According to r2SCAN on r2SCAN+rVV10 geometries, a Cl atom (in Cl3Hf; bonded to Hf; accepting an H bond from O; Cl-Hf 2.44 Å) of the adsorbed product of the step O-H* + HfCl4 → O-HfCl3* + HCl on hydroxylated α-Al2O3 (0001) facet with bridge-bonded OH at a surface concentration of 15.3/nm² (areal coverage of 0.73 per square nanometer) (remark: the product may have lower forms) has a Bader charge of Cl (ground state) of -0.69 e, a Bader charge of Cl (with the core hole, counting its charge) of 0.06 e and an adsorbate's gain of Bader electrons with the core hole (which overstates the charge transfer) of 0.19.
At the r2SCAN on r2SCAN+rVV10 geometries level, a Cl atom (bonded to 3 Ru of the surface; one of 2 alike) of the adsorbed product of the step MoO2Cl* → MoO2* + Cl* (earlier: MoO2Cl2 dissociates at its bond to Cl) on bare Ru(0001) (coverage 0.99 per nm²) (remark: the product may have lower forms) shows a Bader charge of Cl (ground state) of -0.43 e, a Bader charge of Cl (with the core hole, counting its charge) of -0.01 e and an adsorbate's gain of Bader electrons with the core hole (which overstates the charge transfer) of 0.65.
At the r2SCAN on r2SCAN+rVV10 geometries level, a Cl atom (in C4H9Cl2HfO; bonded to Hf; one of 2 alike) of the adsorbed product of the step O-HfCl3* + tBuOH → O-HfCl2(OtBu)* + HCl (earlier: HfCl4 binds at O-H and loses Cl as HCl) on OH-terminated α-cristobalite SiO2(101) bearing 4.9 single Si–OH groups per square nanometer (areal coverage of 0.61 per square nanometer) (remark: the product may have lower forms) shows a Bader charge of Cl (ground state) of -0.63 e, a Bader charge of Cl (with the core hole, counting its charge) of 0.10 e, an adsorbate's gain of Bader electrons with the core hole (which overstates the charge transfer) of 0.14 and a range of the initial-state Cl 2p3/2 shifts over the like atoms (highest less lowest) of 0.35 eV.
According to r2SCAN on r2SCAN+rVV10 geometries, a Cl atom (bonded to Mo, and to Ir of the surface; one of 2 alike) of intact adsorbed MoO2Cl2 on Ir(111), with a quarter layer of O in fcc hollows (2×2) (coverage 0.98 per nm²) (remark: a bond of the surface opens) has a Bader charge of Cl (ground state) of -0.43 e, a Bader charge of Cl (with the core hole, counting its charge) of 0.04 e and an adsorbate's gain of Bader electrons with the core hole (which overstates the charge transfer) of 0.61.